BaCuZn$_{3}$ (Pm$\bar{3}$m, no. 221) by MACE-MPA-0 (machine-learned potential) → formation enthalpy -0.08 eV per atom